crystal & space group & case & method & remark & result \\
\hline
Cu & Fm3̄m, cubic & freestanding NW (wire axis ∥ [110], D = 0.63 nm), 7 atoms per repeat & r2SCAN meta-GGA & this method missed its lab check on elements' work functions & work function 4.47 eV \\
Ru & P6₃/mmc, hexagonal & freestanding (112̄0) thin film (t = 1.22 nm), 9 atomic layers & PBEsol on rescaled r²SCAN geometries & this method missed its lab check on elements' work functions & work function 4.52 eV \\
Rh(211) with a 1,5-cyclooctadiene adlayer & - & 1.78 nm² cell, cod: 1,5-cyclooctadiene & rev-vdW-DF2 & - & work function at a coverage of 2.2 per nm² 3.63 eV; mean atoms-in-molecules (Bader) net charge per adsorbate at 2.2 per square nanometre -0.22 e; work function at a coverage of 2.8 per nm² 3.85 eV; mean atoms-in-molecules (Bader) net charge per adsorbate at 2.8 per square nanometre -0.16 e \\
CuAl₂ & I4/mcm, tetragonal & freestanding NW (wire axis ∥ [110], D = 1.35 nm), 84 atoms per repeat, as Al56Cu28 & r2SCAN meta-GGA & this method missed its lab check on elements' work functions & work function 4.26 eV \\